DFT results

Compound; Space group; Case; Functional; Remark; Result
the gas-phase dissociative ionization e⁻ + In(NH2)3 → In(NH2)2 + NH2⁺ + 2 e⁻; -; -; CCSD(T)//ωB97X-D3(BJ); not checked against measurements; 0 K thermochemical threshold energy 14.22 eV
Zn(N(CH3)2)(C2H5) adsorbed on Mo(110); -; -; optB88-vdW//rev-vdW-DF2; the same calculation in rev-vdW-DF2 missed its lab check on binding energies; "adsorption free energy in the harmonic approximation at 200 °C and 10 Pa -1.43 eV; adsorption free energy in the harmonic approximation at 300 °C and 10 Pa -1.16 eV; adsorption free energy in the harmonic approximation at 400 °C and 10 Pa -0.90 eV"
Mo3 cluster adsorbed on clean RuO₂(110); -; -; PBEsol; "the slab's magnetism may be an artefact; the same calculation in r2SCAN+rVV10 missed its lab check; reactions weren't searched for, so a lower one may exist"; energy of the surface-bond-breaking configuration relative to the lowest-energy intact configuration -3.84 eV
C; Fd-3m; V on C's site, charge +1, V relaxed off the site, no free-carrier scattering; HSE06 (partly with r2SCAN force constants) + T-matrix and Boltzmann transport; "the same calculation in r2SCAN missed its lab check on dopants that give free carriers; from a small supercell, whose images affect the defect strongly"; "number density of defects degrading the 300 K lattice thermal conductivity by 10% 1.2e+18 cm^-3; number density of defects degrading the 300 K lattice thermal conductivity by 50% 1.9e+19 cm^-3"
dissociation of adsorbed Si₂H₆ into adsorbed SiH₃SiH₂ and an adsorbed H atom on Ni-terminated δ-Ni₂Si(100) (axes b < a < c); -; -; harmonic transition-state theory on rev-vdW-DF2; "this method missed its lab check on barriers; a bond is so stretched that an adsorbate may be little more than its pieces; it probably has a faster way to split"; log10 kb (s⁻¹ per site, unit coverages) at 300 °C 11.7
B₂H₆ on NH-terminated TiN(111), with 1 ML NH in the next-layer N sites; -; 1.08 intact molecules per nm²; r2SCAN+rVV10; an idealized termination; "surface deformation energy 0.03 eV; adsorbate distortion energy 0.00 eV; interaction energy between the deformed adsorbate and the deformed surface -0.33 eV; ΔEc,nl on adsorption (nonlocal dispersion term) -0.20 eV"
Si3Ge (P-4m2) with As on 3.12% of the Ge sites (3.8×10²⁰ cm⁻³); -; ordered alloy, periodic array of neutral dopants, at the undoped r2SCAN lattice, no spin-orbit coupling; TASK on r2SCAN geometries; not checked against measurements; "rigid-band Fermi level above the CBM of the pristine host at the same electron density 0.347 eV; Fermi-level DOS of the undoped crystal in the rigid-band approximation (RBA) at the same electron density n 2.8e+21 per eV per cm³"
gas-phase reaction ZrCl3(OAc) → ZrCl3 + OAc; -; -; a collision-limit estimate on ωB97M(2)//PBE0-D3(BJ); not checked against measurements; "upper bound on log10(k∞/s⁻¹) at 200 °C -38.3; upper bound on log10(k∞/s⁻¹) at 300 °C -28.3; upper bound on log10(k∞/s⁻¹) at 400 °C -21.3"
SiOCH, modeled as methylated amorphous SiO₂ with 2.8 Si-CH₃ and 1.4 OH per nm²; -; "reaction O-H* + Ru(EtCp)2 → O-Ru(EtCp)* + EtCpH (Ru(EtCp)2 = bis(ethylcyclopentadienyl)ruthenium) at a full inhibitor layer of butylphosphonic acid (bound by BuPO3H2 + OH* → PC4H10O3* + H2O; 0.7 per nm²), lateral cell area 1.45 nm², under 10 Pa of gas"; transition-state theory on optB88-vdW//r2SCAN+rVV10; "not checked against measurements; one patch of a glass that a learned potential made; the slab may have a lower form; with estimated vibrations"; log10 of the surface reaction rate constant relative to the adsorbed state, k in s⁻¹, T = 250 °C -9.5
formation of [VCl₆]⁻ from [VCl₅(H₂O)] and Cl⁻ in water with release of H₂O; -; -; r2SCAN-D4/SMD//B3LYP-D4 with no outer waters; "the same calculation in ωB97M-V/SMD missed its lab check; the method's mean absolute error on like measurements is 8.8 log units"; log10 of the association constant at 25 °C 8.7
Ca-doped tetragonal (P42/nmc) Hf₀.₅Zr₀.₅O₂ with Ca on 3.12% of cation sites and compensating vacancies on 1.56% of O sites; -; epitaxially strained to the (001) plane of the polar phase at -2% biaxial strain, in its own lowest-energy orientation, single Zr₁₆Hf₁₅CaO₆₃ SQS; HSE06 on r2SCAN+rVV10 geometries; not checked against measurements; calculated band-gap energy (counting any defect levels) 5.57 eV
(110)-oriented silicon terminated with one hydrogen per topmost surface atom; -; reaction Si-H* + PH2(tBu) → Si-PH2* + isobutane (PH2(tBu) = (tert-butyl)phosphine), lateral cell area 1.25 nm², under 10 Pa of gas; transition-state theory on rev-vdW-DF2//r2SCAN+rVV10; "this method missed its lab check on sticking probabilities; from a constrained structure, not a true saddle; with estimated vibrations"; "log10(net TOF / s⁻¹) at 150 °C, without competing reactions -36.2; log10(net TOF / s⁻¹) at 250 °C, without competing reactions -29.3; log10(net TOF / s⁻¹) at 350 °C, without competing reactions -24.6; log10(net TOF / s⁻¹) at 450 °C, without competing reactions -21.2"
amorphous phase of In-Ga-Zn-O with 2:1:2 cation stoichiometry; -; O atom (neighbours In at 2.14 Å (which has 5 O), In at 2.15 Å (6 O), In at 2.18 Å (6 O), Ga at 2.28 Å (5 O)), undefected host, quenched structure no. 4, broadening width 1 eV, energies corrected to reproduce the experimental peak in ZnO; LAK with a full core hole on r2SCAN geometries; "not checked against measurements; a learned potential made the glass"; "X-ray absorption cross-section σ at O K-edge peak 1 of 4 1.01 Mb; oxygen K-edge photoabsorption cross section at peak 2 of 4 0.79 Mb; O K-edge NEXAFS cross section at the 3rd of 4 maxima 0.60 Mb; photoabsorption cross-section σ at O K-edge peak 4 of 4 0.32 Mb"
MeOH adsorbed on amorphous InGaZnO4 with 6.9 OH per nm²; -; 0.86 intact molecules per nm²; rev-vdW-DF2//r2SCAN+rVV10; "not checked against measurements; one small patch, and a learned potential made the glass; the surface is metastable, as it has a lower form; at best metastable, as a reacted form is lower in r2SCAN+rVV10"; E_ads (negative for stable adsorption) -0.86 eV
clean CoSi₂(111) with the surface stacking sequence Si/Co/Si; -; Hf atom (bonded to 4 N, and to 3 Co of the surface) of intact adsorbed Hf(NEtMe)4, coverage = 0.91/nm2; PBEsol ΔSCF on r2SCAN+rVV10 geometries; "not checked against measurements; less sure for a transition metal in a compound"; core-level Hf 4f7/2 binding-energy shift (relative to Hf bonded to 4 N in gaseous Hf(NEtMe)4, after adding the adsorbate-free surface's work function) 0.99 eV
gaseous Zr(NEt2)4; -; name: tetrakis(diethylamido)zirconium; ωB97M-V//ωB97X-D3(BJ); "not checked against measurements; more diffuse functions might bind the anion more; the ion is at best metastable"; "adiabatic electron affinity -0.28 eV; vertical photodetachment energy of the anion 0.05 eV"
SiH₃SiH₂* dissociation into SiH₃* and SiH₂* on Ru(101̄5); -; -; harmonic transition-state theory on RPBE//rev-vdW-DF2; "an adsorbate has partly split; a lower path, on which other bonds change too, may exist"; "log10 of the rate constant of the forward reaction in s⁻¹ at 200 °C 9.8; log10 of the rate constant of the forward reaction in s⁻¹ at 300 °C 10.3; log10 of the rate constant of the forward reaction in s⁻¹ at 400 °C 10.7"
gaseous VI2⁺; -; triplet, cation of: vanadium diiodide; PBE0-D3(BJ)//ωB97X-D3(BJ); -; relative electronic energy of the quintet state (triplet = 0) 0.49 eV
CH3CH(CH3)NHCCH adsorbed on Co/Si-terminated CoSi(100); -; -; detailed balance with unit sticking on optB88-vdW//rev-vdW-DF2; the same calculation in rev-vdW-DF2 missed its lab check on binding energies; "log10 of the desorption rate constant in s⁻¹ at 200 °C -10.3; log10 of the desorption rate constant in s⁻¹ at 300 °C -5.2; log10 of the desorption rate constant in s⁻¹ at 400 °C -1.7"
elementary step SiCl₃CH₃* + * → SiCl₂CH₃* + Cl* on tetragonal WSi₂(112) with Si termination; -; -; harmonic transition-state theory on r2SCAN+rVV10//rev-vdW-DF2; the same calculation in rev-vdW-DF2 missed its lab check on barriers; "log10 of the rate constant of the forward reaction in s⁻¹ at 200 °C 4.1; log10 of the rate constant of the forward reaction in s⁻¹ at 300 °C 5.6; log10 of the rate constant of the forward reaction in s⁻¹ at 400 °C 6.6; log10 kb (s⁻¹ per site, unit coverages) at 300 °C -7.1; common logarithm of the reaction probability per molecule striking the surface from the gas at 300 °C -6.9"
B2 YMg; Pm-3m; r2SCAN structure; r2SCAN; -; resistivity–mean free path product, constant-λ approximation 12.0 ×10⁻¹⁶ Ω m²
antiparallel bilayer of GaSe-type AlS on H-MoTe2 in AbA BaaB stacking; -; atomic planes listed from the bottom, A/B/C for anions, layers strained to share one in-plane unit cell; r2SCAN+rVV10; not checked against measurements; "valence band maximum at the K point with respect to the top-surface vacuum level -5.036 eV; wavefunction weight on layer 1 from the bottom at the valence band edge Ev 100 %; wavefunction weight on layer 2 from the bottom at the valence band edge Ev 0.00 %; energy of the conduction band bottom at M with the top-side vacuum level set to zero -4.049 eV; proportion of the conduction-band-edge state localised in layer 1 from the bottom 3 %; proportion of the conduction-band-edge state localised in layer 2 from the bottom 97 %"
the gas-phase dissociation HfCl(OMe)3⁺ → Hf(OMe)3 + Cl⁺; -; -; ωB97M-V//ωB97X-D3(BJ); not checked against measurements; E_diss at 0 K 8.86 eV
the reaction CH3NCH* → CH2NCH* + H* on Al-terminated θ-CuAl2(001); -; -; harmonic transition-state theory on r2SCAN+rVV10//rev-vdW-DF2; the same calculation in rev-vdW-DF2 missed its lab check on barriers; "log10 of the rate constant of the forward reaction in s⁻¹ at 200 °C 3.3; log10 of the rate constant of the forward reaction in s⁻¹ at 300 °C 4.9; log10 of the rate constant of the forward reaction in s⁻¹ at 400 °C 6.0; log10 kb (s⁻¹ per site, unit coverages) at 300 °C 7.7"